DFT results

With r2SCAN with half a core hole, we obtain for an O atom (of a hydroxyl; neighbours Ga at 1.90 Å (which has 4 O), Ga at 2.03 Å (5 O); H at 0.978 Å; 0.98 Å from the defect) at interstitial H (charge +1; as a hydroxyl; nearest metals Ga at 2.3 Å, Ga at 2.4 Å, In at 2.6 Å, Ga at 3.0 Å and Ga at 3.0 Å) in non-crystalline InGaZnO₄ formed by cooling at 3 kelvin per picosecond (1 eV broadening, energy scale calibrated to ZnO's measured peak) (remark: such values missed their lab check; a learned potential made the glass) an onset of the O K-edge absorption (where the cross-section reaches 0.25 Mb) of 533.93 eV, a centroid of the O K-edge absorption (over 528 to 548 eV) of 540.40 eV, a peak energy of the O K-edge absorption (1st of 2 peaks) of 537.0 eV and a peak energy of the O K-edge absorption (2nd of 2 peaks) of 540.6 eV.